{"formula": "ordered Ta1.5Nb0.5WAg", "sg": "Pmm2", "xc": "HISS+SOC", "density of electronic states g(E) within roughly 0.2 eV on either side of the Fermi level [states/eV per atom]": 0.575}
{"formula": "TaIr", "sg": "I41/amd", "xc": "DFT-r2SCAN", "in-plane ρλ product [10⁻¹⁶ Ω m²]": 11.47, "(ρλ)_c [10⁻¹⁶ Ω m²]": 12.19}
{"formula": "ordered Hf0.5Ti1.5MoPt", "sg": "I4mm", "xc": "PET-OMat-S (machine-learned potential)", "lowest zone-centre optic mode frequency (negative when imaginary) [cm-1]": 65.91}
{"formula": "AgHg2AlS4", "sg": "I-42m", "xc": "DFT-r2SCAN", "remark": "doubtful: two programs disagree under PBEsol", "harmonic mean of the directional hole effective masses [m0]": 1.119}
{"formula": "half-Heusler TaFeSb", "sg": "F-43m", "case": "+2.4% (111) biaxial strain, out-of-plane dimension fixed", "xc": "DFT-HSE06", "calculated minimum direct band gap [eV]": 2.337}
{"formula": "Au5Tl", "sg": "Cmmm", "xc": "HISS", "volume [Å³ per atom]": 19}
{"formula": "Hf2PtPd", "sg": "P4/mmm", "xc": "PET-MAD-S 1.6 (machine-learned potential)", "remark": "doubtful: it relaxed to a cell whose proportions differ from the given one's by over 8%", "polycrystalline shear modulus in the Voigt-Reuss-Hill approximation [GPa]": 25.53, "aggregate Young's modulus Y (VRH) [GPa]": 72.41, "νH": 0.418, "longitudinal acoustic velocity (polycrystalline average) [km s⁻¹]": 3.470, "transverse sound velocity vt of the polycrystalline aggregate [km s⁻¹]": 1.299, "Debye temperature from elastic constants [K]": 167.3}
{"formula": "CsKLi2O2", "sg": "Cm", "case": "on the lattice of CsKIn2O2", "xc": "MACE-MPA-0 (machine-learned potential)", "remark": "without LO-TO splitting", "top zone-centre optical mode [cm-1]": 496}
{"formula": "diindium pentatelluride(I)", "xc": "rVV10", "bulk modulus [GPa]": 21}
{"formula": "BiAsTe2S", "sg": "P2/m", "case": "on the lattice of BiSbTe2S", "xc": "rVV10", "remark": "without LO-TO splitting", "top zone-centre optical mode [cm-1]": 210}
{"formula": "YZr2Al", "sg": "P4/mmm", "xc": "DFT-r2SCAN", "remark": "without LO-TO splitting", "top zone-centre optical mode [cm-1]": 234}
{"formula": "BaPbTi2O6", "sg": "P4mm", "xc": "DFT-r2SCAN", "remark": "doubtful", "c-axis length [Å]": 8.207, "avg. NN distance rNN [Å]": 2.056}
{"formula": "Ca2RuZn6", "sg": "P-3m1", "xc": "SevenNet-l3i5 (machine-learned potential)", "ΔEf [eV atom⁻¹]": -0.2}
{"formula": "Cs2AgAuTe2", "sg": "P-6m2", "xc": "DFT-r2SCAN", "volume [Å³ per atom]": 37}
{"formula": "ordered ZrTa0.5Nb0.5Ge", "sg": "Immm", "case": "+3% (001) biaxial strain, out-of-plane dimension fixed", "xc": "DFT-HSE06", "lowest zone-centre optic mode frequency (negative when imaginary) [cm-1]": 111.5}
{"formula": "TaTi3Au2", "sg": "Amm2", "xc": "MS-PBEl", "ΔEf [eV atom⁻¹]": -0.3}